compound & system & functional & remark & result \\
\hline
diamond cubic silicon & gallium substitutional adjacent to a boron substitutional (Ga$_{\mathrm{Si}}$–B$_{\mathrm{Si}}$), in its lowest form at each charge & HSE06 & the spin is unsure; it may have changed its form & formation energy shift for q = 0 under -2% in-plane biaxial strain on (001), energetically preferred orientation -191 meV \\
amorphous multicomponent oxide with In, Ga and Zn cations in a mole ratio of 1:1:2 & O atom (bonded to 1 In, 1 Ga and 1 Zn; 3.51 Å from the defect) at interstitial H (charge +1; as a hydroxyl; nearest metals Ga at 2.4 Å, Ga at 2.6 Å, In at 2.8 Å, Zn at 3.1 Å and In at 3.3 Å) & LAK on r2SCAN geometries & such values missed their lab check; a learned potential made the glass & C_Q (e²qQ/h) of ¹⁷O 5.17 MHz \\
monoclinic hafnium oxide & hydrogen at an interstitial site (H$_{\mathrm{i}}$), charge +1, C1 symmetry, local vibrational mode: the highest of 2, mainly a stretch of O-H & r²SCAN & - & harmonic frequency shift on replacing the defect's hydrogen with deuterium -951.1 1/cm; harmonic isotopic frequency ratio ω_H/ω$_{D}$ (D substituted for the H atom of the defect) 1.375; Δω$_{harm}$ (¹⁶O → ¹⁸O at an O site 0.98 Å from the defect H) -10.9 1/cm \\
otherwise clean GaN(10-10) & band of the N-H stretch of NH bonded to three Ga (one mode per cell) at the reacting site before the step H* + H* → H2(g) (at two bonded surface atoms (Ga-H and N-H)), 1.3 nm² cell & r2SCAN+rVV10 & - & average length of the bonds undergoing the stretching vibration 1.021 Å; Cartesian IFC between the bonded atoms in the bond direction 39.6 eV/Å² \\
gas-phase reaction e + P(CF$_{3}$)$_{2}$ → P(CF$_{3}$)⁺ + CF$_{3}$⁻ + e (ion-pair formation, rearranged cation) & - & B2GP-PLYP-D3(BJ)//ωB97X-D3(BJ) & not checked against measurements & minimum energy thermochemically required for the reaction at 0 K 9.19 eV \\
reaction of H$_{3}$O⁺(aq) with the SiBN model cluster Si(NH$_{2}$)$_{3}$-NHBH$_{2}$ that hydrolyzes the Si–N bond & 3 further explicit waters, etchant at 1 mol/L, associative path & LC-ωPBE-D3(BJ)/SMD//B3LYP-D4 & this method missed its lab check; probably overstates the barrier, as another protonated group would leave first; ωB97M-V's Si-N barriers are far below those from measured etch rates & Δ‡G at 25 °C (greatest increase from the reactants or any preceding local minimum) 114.5 kJ mol⁻¹; log10 of the Eyring rate constant per bond (s⁻¹) at 25 °C and 1 M etchant -7.3 \\
fcc Cu Σ11 (332)[1$\bar{1}$0] symmetric tilt GB with Mn at the boundary & substituting for Cu, 3.34 solute atoms per nm² & r2SCAN + Landauer transport & this method missed its lab check on pure metals' clean boundaries; the functionals differ widely on the added resistance; what a magnetic solute adds depends strongly on the functional; may not be converged & RA_doped − RA_clean 0.054 fΩ m²; area-specific resistance 0.237 fΩ m²; electron reflection coefficient R (mean) 21.0 %; Landauer conductance per unit cross-sectional area 0.8867 ×10¹⁵ S/m² \\
inward diffusion of Si at the Al/Ni-terminated NiAl(110) surface & 1.4 Si atoms/nm², from its most stable site on the surface to that 2.15 to 4.3 Å deep & rev-vdW-DF2 & not checked against measurements & overall energy barrier without zero-point correction 3.96 eV; zero-point energy correction to the barrier 0.01 eV; attempt frequency at 300 °C 1.7e+12 s⁻¹ \\